At the r²SCAN level, monoclinic intermetallic PdPtSn2 (space group P2_1/m, monoclinic) shows a nearest neighbours (Pt–Sn) of 2.73 Å and a nearest neighbours (Pd–Sn) of 2.77 Å.
At the r2SCAN+rVV10 level, orthorhombic TaMo3Se2S6 (space group Pmm2, orthorhombic) shows a colour CIELAB (L*) of 68, a colour CIELAB (a*) of -1, a colour CIELAB (b*) of -7 and a colour CIELAB (C*) of 7.
According to r2SCAN+rVV10, RbTmGeTe3 (space group P21/m) has a mean electron effective mass of 0.34 m_e.
At the r²SCAN level, orthorhombic PuFeH4 (plutonium iron hydride) (space group Cmcm, orthorhombic) shows a states at Fermi level with spin-orbit coupling of 0.09 per eV per atom.
At the r²SCAN level, orthorhombic Sc7Ru2Se2 (scandium ruthenium selenide) (space group Imm2, orthorhombic) shows a net magnetic moment of 0.05 μB/atom.
At the r2SCAN+rVV10 level, orthorhombic BaCuSnSb (barium copper tin antimonide) (space group Cmcm, orthorhombic) shows an interband ε2 (0.5 eV) of 47, an interband ε2 (0.75 eV) of 37, an interband ε2 (1 eV) of 22, an interband ε2 (1.25 eV) of 21, an interband ε2 (1.5 eV) of 20 and an interband ε2 (2 eV) of 14.
At the r²SCAN level, tetragonal intermetallic Y8Zn (space group I4/mmm, tetragonal) shows a states at the Fermi level of 1.10 per eV per atom.
According to r²SCAN, tetragonal Ca2Pd4GeP3 (space group P-4m2, tetragonal) has a plasma frequency of 4.37 eV, a rms Fermi velocity of 5.19 ×10⁵ m/s, a resistivity times mean free path of 14.1 ×10⁻¹⁶ Ω m², a lowest plasma frequency of 4.10 eV, a highest plasma frequency of 4.49 eV and a resistivity times mean free path along best axis of 13.0 ×10⁻¹⁶ Ω m².